Relaxed structures from a DFT study of As on Si's site at the C core of the 90° Shockley partial in SiC (F-43m)

They can include metastable forms and reference structures, such as a clean host or a free molecule. Learned potentials proposed many of the starting structures, and made any amorphous part.

The defect in the dipole's cell (AsC288Si287, charge -1), relaxed in r2SCAN:
576
Lattice="15.0888 -15.1411 0.0158 16.9147 15.1411 -0.0209 0 0 12.3218" pbc="T T T"
Si 13.837 -9.774 0.008
C 8.442 -7.879 0.015
Si 15.605 -7.251 0.005
C 15.642 -5.366 0.005
C 20.922 -5.381 0.006
Si 22.691 -4.792 0.022
Si 6.603 -4.693 0.01
Si 17.426 -4.732 0.003
C 22.747 -2.903 0.025
C 27.848 -2.924 0.008
C 6.526 -2.802 0.005
C 17.535 -2.845 0
Si 2.877 -2.195 0.01
Si 14.034 -2.2 0.001
C 2.615 -0.308 0.031
C 14.298 -0.316 0.003
Si 0.813 0.323 0.004
Si 6.053 0.361 0.015
C 16.283 2.212 -0.003
C 27.266 2.158 0.002
Si 18.081 2.843 -0.006
Si 29.049 2.838 -0.007
Si 12.83 2.893 -0.001
C 18.158 4.736 -0.001
C 23.55 4.691 0.026
C 12.87 4.762 0.005
Si 25.351 5.342 0.007
Si 14.634 5.372 0.002
Si 19.95 5.357 0.003
C 9.339 7.241 -0.003
C 14.638 7.254 0.005
C 19.969 7.257 0.001
Si 11.104 7.845 0.019
Si 16.403 7.885 -0.001
Si 21.757 7.892 0.005
C 11.081 9.713 0.047
C 16.364 9.774 -0.005
C 21.732 9.793 -0.005
Si 12.83 10.344 0.006
Si 18.13 10.408 -0.008
C 18.03 12.299 -0.016
Si 14.476 12.901 -0.017
Si 10.919 0.494 0.137
Si 23.516 2.78 0.081
Si 24.513 -2.359 0.181
C 25.074 -0.539 0.668
Si 8.82 0.501 1.164
C 26.592 -0.502 1.31
C 9.41 -2.734 1.448
C 13.051 -12.935 1.546
Si 14.815 -12.292 1.549
C 14.736 -10.406 1.548
C 20.03 -10.367 1.53
Si 16.505 -9.768 1.547
C 11.128 -7.886 1.545
C 16.488 -7.885 1.545
C 21.774 -7.882 1.537
Si 12.928 -7.25 1.548
Si 18.257 -7.248 1.543
C 12.965 -5.354 1.547
C 18.288 -5.369 1.543
C 7.55 -5.296 1.546
Si 20.058 -4.752 1.546
Si 9.37 -4.66 1.509
Si 14.77 -4.728 1.544
C 20.145 -2.869 1.539
C 14.879 -2.839 1.547
Si 11.342 -2.152 1.525
Si 16.692 -2.204 1.54
C 22.172 -0.382 1.488
C 16.939 -0.318 1.525
Si 18.757 0.313 1.497
Si 30.18 0.313 1.515
C 3.26 2.229 1.532
C 13.653 2.219 1.54
C 18.963 2.202 1.527
C 8.45 2.317 1.465
Si 15.431 2.847 1.54
Si 20.786 2.809 1.534
Si 4.983 2.905 1.516
Si 10.204 2.943 1.524
C 15.5 4.737 1.541
C 20.849 4.714 1.541
C 26.244 4.668 1.537
C 10.221 4.794 1.537
Si 6.696 5.401 1.507
Si 11.993 5.376 1.544
Si 17.278 5.366 1.54
C 17.293 7.26 1.54
C 22.668 7.257 1.547
Si 13.751 7.867 1.547
Si 19.073 7.891 1.539
C 13.715 9.747 1.549
C 19.042 9.789 1.534
Si 15.466 10.391 1.536
Si 20.823 10.431 1.534
C 15.371 12.279 1.524
Si 17.112 12.929 1.523
C 16.888 14.821 1.518
Si 11.131 -9.798 1.551
Si 23.543 -7.297 1.55
Si 7.544 -7.227 1.558
C 23.539 -5.447 1.559
Si 25.289 -4.848 1.628
C 3.825 -2.812 1.554
Si 21.914 -2.273 1.557
Si 26.97 -2.343 1.555
Si 5.613 -2.144 1.567
C 5.336 -0.256 1.612
C 11.762 -0.299 1.589
Si 3.482 0.344 1.563
Si 13.508 0.325 1.559
C 24.381 2.106 1.648
Si 26.267 2.737 1.553
Si 22.651 5.338 1.569
C 11.99 7.242 1.556
C 25.265 -3.001 1.722
Si 23.898 0.242 1.894
C 9.097 -0.277 2.892
Si 8.605 -2.106 3.02
C 29.278 -0.337 3.01
Si 21.328 0.271 3.019
Si 27.407 0.269 2.97
Si 7.581 2.945 3.013
C 7.58 4.801 3.041
C 15.713 -12.927 3.088
Si 17.465 -12.284 3.092
C 12.048 -10.422 3.087
C 17.393 -10.402 3.086
Si 13.833 -9.778 3.087
Si 19.148 -9.758 3.08
C 8.442 -7.882 3.094
C 13.821 -7.888 3.085
C 19.129 -7.888 3.082
Si 15.604 -7.253 3.084
Si 20.891 -7.273 3.079
Si 10.237 -7.227 3.083
C 15.642 -5.368 3.083
C 20.899 -5.416 3.085
C 10.257 -5.304 3.07
Si 22.662 -4.847 3.093
Si 12.081 -4.704 3.085
Si 17.426 -4.732 3.082
Si 6.655 -4.636 3.093
C 22.673 -3.019 3.09
C 27.849 -2.905 3.102
C 12.165 -2.807 3.095
C 17.533 -2.849 3.079
C 6.645 -2.669 3.091
Si 2.869 -2.197 3.088
Si 14.027 -2.192 3.09
Si 19.316 -2.222 3.077
C 2.623 -0.306 3.086
C 14.303 -0.312 3.111
C 19.545 -0.334 3.055
Si 0.825 0.324 3.071
Si 10.874 0.346 3.09
Si 16.107 0.32 3.085
C 11.019 2.237 3.059
C 16.29 2.211 3.077
C 21.659 2.159 3.093
C 27.241 2.164 3.062
C 5.822 2.351 3.067
Si 18.087 2.841 3.072
Si 29.032 2.824 3.06
Si 12.796 2.85 3.075
C 12.85 4.734 3.083
C 18.163 4.737 3.077
C 23.548 4.684 3.124
Si 25.35 5.334 3.084
Si 9.344 5.396 3.073
Si 14.623 5.359 3.081
Si 19.957 5.361 3.081
C 14.631 7.244 3.085
C 9.338 7.251 3.082
C 19.978 7.267 3.079
Si 11.108 7.841 3.103
Si 16.399 7.88 3.08
Si 21.771 7.907 3.083
C 11.091 9.697 3.131
C 16.361 9.77 3.076
C 21.763 9.831 3.074
Si 12.827 10.352 3.094
Si 18.126 10.405 3.073
C 18.026 12.296 3.064
Si 14.467 12.914 3.056
Si 6.017 0.5 3.215
Si 23.525 2.764 3.184
Si 24.35 -2.353 3.274
C 23.843 -0.515 3.735
Si 8.111 0.509 4.249
C 22.302 -0.501 4.403
C 26.732 -0.383 4.546
C 8.44 2.32 4.548
C 13.035 -12.939 4.621
Si 14.808 -12.298 4.627
C 14.732 -10.41 4.628
C 20.028 -10.363 4.63
Si 11.147 -9.776 4.628
Si 16.502 -9.771 4.626
C 11.138 -7.874 4.622
C 16.485 -7.888 4.625
C 21.776 -7.88 4.62
Si 18.254 -7.252 4.622
Si 23.545 -7.285 4.637
Si 7.544 -7.228 4.636
Si 12.933 -7.246 4.623
C 12.969 -5.354 4.621
C 18.283 -5.376 4.623
C 23.542 -5.429 4.645
C 7.55 -5.3 4.631
Si 20.053 -4.764 4.622
Si 9.367 -4.663 4.621
Si 14.773 -4.729 4.624
C 20.131 -2.891 4.62
C 3.807 -2.83 4.622
C 14.885 -2.845 4.623
C 9.403 -2.736 4.619
Si 21.896 -2.328 4.611
Si 26.958 -2.276 4.632
Si 16.695 -2.204 4.619
Si 5.578 -2.145 4.627
C 16.943 -0.319 4.621
Si 3.42 0.336 4.646
Si 13.444 0.337 4.645
Si 18.739 0.316 4.603
Si 30.154 0.311 4.571
C 3.253 2.229 4.621
C 13.641 2.221 4.62
C 18.952 2.207 4.615
Si 15.428 2.843 4.616
Si 20.771 2.824 4.618
Si 26.334 2.813 4.635
Si 4.979 2.91 4.619
Si 10.199 2.898 4.598
C 15.498 4.735 4.62
C 20.843 4.724 4.624
C 26.277 4.713 4.62
C 10.217 4.766 4.608
Si 22.645 5.345 4.645
Si 6.698 5.4 4.593
Si 11.988 5.365 4.626
Si 17.278 5.364 4.618
C 11.988 7.234 4.638
C 17.292 7.257 4.619
C 22.665 7.262 4.628
Si 13.75 7.862 4.626
Si 19.072 7.886 4.618
C 13.717 9.74 4.627
C 19.038 9.782 4.612
Si 15.464 10.393 4.615
Si 20.817 10.423 4.612
C 15.369 12.286 4.602
Si 17.111 12.931 4.601
C 16.888 14.824 4.583
Si 25.297 -4.831 4.685
C 25.277 -2.976 4.743
Si 11.3 -2.155 4.651
C 5.163 -0.282 4.681
C 11.58 -0.27 4.693
C 24.554 2.143 4.737
Si 24.987 0.264 4.952
C 7.826 -0.283 5.959
Si 21.503 0.263 6.047
C 10.271 -5.329 6.15
Si 8.325 -2.137 6.093
C 19.636 -0.337 6.102
C 29.359 -0.34 6.126
Si 27.567 0.266 6.077
C 21.689 2.161 6.135
C 5.874 2.257 6.144
Si 7.59 2.932 6.101
C 7.579 4.789 6.127
Si 9.346 5.384 6.147
C 18.03 12.299 6.145
Si 14.471 12.906 6.142
C 15.707 -12.927 6.17
Si 17.458 -12.283 6.171
C 12.052 -10.415 6.169
C 17.393 -10.398 6.167
Si 13.835 -9.775 6.169
Si 19.146 -9.741 6.162
C 8.442 -7.88 6.176
C 13.82 -7.884 6.166
C 19.134 -7.869 6.163
Si 15.605 -7.251 6.166
Si 20.902 -7.253 6.161
Si 10.24 -7.238 6.162
C 15.642 -5.366 6.165
C 20.923 -5.38 6.166
Si 22.693 -4.787 6.181
Si 6.603 -4.694 6.17
Si 12.092 -4.714 6.162
Si 17.426 -4.732 6.164
C 22.749 -2.899 6.184
C 27.845 -2.918 6.168
C 6.526 -2.802 6.166
C 12.196 -2.826 6.16
C 17.535 -2.845 6.161
Si 2.876 -2.195 6.171
Si 14.034 -2.2 6.162
Si 19.328 -2.218 6.151
C 2.614 -0.308 6.192
C 14.298 -0.316 6.163
Si 0.811 0.322 6.164
Si 16.096 0.322 6.151
Si 6.053 0.361 6.176
C 16.283 2.212 6.158
C 27.264 2.158 6.164
C 11.074 2.342 6.153
Si 18.081 2.843 6.154
Si 23.533 2.765 6.214
Si 29.042 2.834 6.153
Si 12.83 2.893 6.16
C 18.158 4.736 6.16
C 23.549 4.687 6.186
C 12.87 4.762 6.166
Si 25.349 5.339 6.163
Si 14.634 5.373 6.162
Si 19.95 5.357 6.162
C 9.339 7.241 6.158
C 14.638 7.254 6.166
C 19.969 7.257 6.161
Si 11.104 7.846 6.18
Si 16.403 7.885 6.16
Si 21.757 7.891 6.165
C 11.081 9.713 6.208
C 16.364 9.775 6.156
C 21.733 9.793 6.155
Si 12.827 10.35 6.166
Si 18.13 10.408 6.152
Si 24.516 -2.325 6.331
Si 10.919 0.494 6.298
C 25.058 -0.499 6.765
Si 8.82 0.501 7.325
C 26.59 -0.495 7.475
C 9.41 -2.734 7.609
C 8.45 2.317 7.626
C 13.049 -12.936 7.706
Si 14.814 -12.292 7.71
C 14.736 -10.406 7.708
C 20.03 -10.367 7.691
Si 11.131 -9.798 7.709
Si 16.504 -9.768 7.707
C 11.128 -7.886 7.706
C 16.488 -7.885 7.705
C 21.774 -7.882 7.698
Si 12.928 -7.25 7.708
Si 23.543 -7.296 7.71
Si 7.545 -7.227 7.717
Si 18.257 -7.248 7.703
C 12.965 -5.354 7.707
C 18.288 -5.369 7.704
C 23.539 -5.445 7.719
C 7.55 -5.296 7.707
Si 20.058 -4.751 7.705
Si 9.37 -4.66 7.669
Si 14.77 -4.728 7.705
C 20.145 -2.868 7.7
C 3.825 -2.812 7.715
C 14.878 -2.839 7.708
Si 21.913 -2.272 7.711
Si 26.964 -2.333 7.713
Si 11.342 -2.152 7.685
Si 16.692 -2.204 7.7
Si 5.613 -2.144 7.728
C 22.171 -0.38 7.652
C 16.939 -0.318 7.686
Si 3.482 0.344 7.724
Si 13.508 0.325 7.72
Si 18.756 0.313 7.656
Si 30.175 0.313 7.67
C 3.259 2.229 7.693
C 13.653 2.219 7.701
C 18.963 2.203 7.687
Si 26.266 2.739 7.707
Si 15.431 2.847 7.7
Si 20.786 2.809 7.688
Si 4.983 2.905 7.676
Si 10.204 2.943 7.685
C 15.5 4.737 7.702
C 20.849 4.714 7.701
C 26.243 4.669 7.697
C 10.221 4.794 7.699
Si 22.651 5.338 7.722
Si 6.697 5.402 7.668
Si 11.993 5.376 7.705
Si 17.279 5.366 7.7
C 11.99 7.242 7.717
C 17.293 7.26 7.7
C 22.667 7.257 7.708
Si 13.751 7.867 7.707
Si 19.074 7.891 7.7
C 13.715 9.747 7.708
C 19.042 9.789 7.695
Si 15.465 10.392 7.696
Si 20.823 10.431 7.694
C 15.37 12.28 7.684
Si 17.111 12.929 7.684
C 16.885 14.821 7.68
Si 25.289 -4.844 7.784
C 5.336 -0.256 7.773
C 11.762 -0.299 7.75
C 24.379 2.114 7.811
C 25.262 -2.995 7.875
Si 23.907 0.252 7.997
C 9.097 -0.277 9.053
Si 27.412 0.274 9.102
C 15.713 -12.926 9.249
C 12.048 -10.421 9.248
C 17.393 -10.402 9.247
Si 13.834 -9.778 9.247
Si 19.148 -9.758 9.241
C 13.821 -7.888 9.246
C 19.128 -7.887 9.243
Si 15.605 -7.253 9.245
Si 20.891 -7.273 9.24
Si 10.238 -7.225 9.243
C 15.642 -5.368 9.244
C 20.899 -5.415 9.245
C 10.258 -5.303 9.231
Si 12.082 -4.704 9.246
Si 17.426 -4.732 9.243
C 22.67 -3.018 9.25
C 17.532 -2.849 9.24
Si 2.869 -2.198 9.248
Si 19.316 -2.222 9.237
Si 8.605 -2.106 9.181
C 2.623 -0.306 9.247
C 19.544 -0.334 9.216
C 29.275 -0.337 9.173
Si 0.824 0.324 9.23
Si 16.107 0.32 9.246
Si 21.323 0.275 9.174
C 11.019 2.238 9.22
C 16.29 2.211 9.238
C 27.239 2.165 9.223
C 5.822 2.351 9.228
Si 18.087 2.841 9.232
Si 29.036 2.826 9.219
Si 7.581 2.945 9.174
Si 12.796 2.85 9.236
C 12.85 4.734 9.244
C 18.163 4.737 9.238
C 7.58 4.801 9.202
Si 25.351 5.338 9.241
Si 9.344 5.396 9.234
Si 14.624 5.359 9.242
Si 19.957 5.361 9.241
C 14.632 7.243 9.245
C 9.338 7.252 9.243
C 19.978 7.267 9.239
Si 16.399 7.88 9.24
Si 21.771 7.908 9.243
C 16.361 9.77 9.236
C 21.763 9.831 9.235
Si 18.126 10.405 9.233
C 18.026 12.296 9.224
Si 14.467 12.913 9.216
Si 17.465 -12.284 9.252
C 8.442 -7.881 9.255
Si 22.661 -4.849 9.252
Si 6.655 -4.636 9.253
C 27.848 -2.906 9.261
C 12.165 -2.807 9.256
C 6.646 -2.669 9.252
Si 14.027 -2.192 9.251
C 14.303 -0.312 9.272
Si 10.874 0.346 9.251
C 21.655 2.162 9.254
Si 23.504 2.779 9.318
C 23.547 4.69 9.286
Si 11.107 7.842 9.263
C 11.09 9.699 9.29
Si 12.828 10.349 9.253
Si 24.351 -2.372 9.42
Si 6.017 0.501 9.375
C 23.804 -0.526 9.881
Si 8.111 0.509 10.41
C 22.295 -0.502 10.561
C 26.769 -0.388 10.709
Si 30.158 0.312 10.73
C 8.44 2.32 10.709
C 16.888 14.824 10.744
C 13.036 -12.939 10.782
Si 14.81 -12.297 10.788
C 14.733 -10.41 10.789
C 20.028 -10.363 10.79
Si 11.153 -9.77 10.789
Si 16.503 -9.771 10.787
C 11.139 -7.871 10.783
C 16.485 -7.888 10.786
C 21.776 -7.88 10.781
Si 18.254 -7.252 10.783
Si 23.545 -7.286 10.798
Si 7.544 -7.227 10.797
Si 12.935 -7.244 10.784
C 12.97 -5.353 10.782
C 18.282 -5.376 10.784
C 23.541 -5.428 10.805
C 7.55 -5.3 10.792
Si 20.052 -4.765 10.783
Si 25.297 -4.836 10.845
Si 9.367 -4.663 10.782
Si 14.773 -4.728 10.785
C 20.13 -2.892 10.781
C 3.807 -2.83 10.783
C 14.885 -2.844 10.784
C 9.404 -2.735 10.779
Si 21.892 -2.333 10.774
Si 26.967 -2.302 10.794
Si 11.3 -2.155 10.812
Si 16.695 -2.204 10.78
Si 5.578 -2.145 10.788
C 5.163 -0.282 10.842
C 16.942 -0.319 10.782
Si 3.42 0.336 10.806
Si 13.444 0.337 10.806
Si 18.737 0.317 10.764
C 3.253 2.229 10.782
C 13.641 2.221 10.781
C 18.952 2.207 10.777
Si 15.429 2.843 10.777
Si 20.769 2.827 10.78
Si 26.362 2.837 10.793
Si 4.979 2.91 10.78
Si 10.199 2.898 10.758
C 15.498 4.735 10.781
C 20.842 4.725 10.786
C 26.28 4.722 10.781
C 10.217 4.766 10.769
Si 22.642 5.348 10.807
Si 6.698 5.4 10.754
Si 11.987 5.365 10.786
Si 17.279 5.364 10.779
C 11.988 7.234 10.799
C 17.292 7.257 10.78
C 22.665 7.263 10.789
Si 13.75 7.86 10.787
Si 19.072 7.886 10.779
C 13.717 9.739 10.787
C 19.038 9.782 10.773
Si 15.465 10.392 10.775
Si 20.818 10.423 10.773
C 15.37 12.285 10.762
Si 17.113 12.93 10.762
C 25.275 -2.971 10.902
C 11.58 -0.27 10.854
C 24.555 2.203 10.896
As 24.981 0.275 11.125
C 7.826 -0.283 12.12
Si 21.498 0.264 12.215
C 15.707 -12.927 12.33
Si 17.458 -12.283 12.332
C 12.053 -10.413 12.331
C 17.393 -10.398 12.328
Si 19.146 -9.741 12.323
C 13.821 -7.884 12.327
C 19.134 -7.87 12.324
Si 20.901 -7.255 12.323
Si 10.241 -7.236 12.324
C 10.271 -5.328 12.311
Si 12.092 -4.713 12.323
C 12.196 -2.826 12.321
Si 19.327 -2.219 12.313
Si 8.325 -2.137 12.254
C 19.636 -0.337 12.262
C 29.367 -0.343 12.288
Si 16.096 0.322 12.312
Si 27.594 0.272 12.256
C 21.688 2.162 12.297
C 5.874 2.257 12.305
C 11.074 2.342 12.314
Si 7.59 2.932 12.262
C 7.579 4.789 12.288
Si 9.346 5.384 12.308
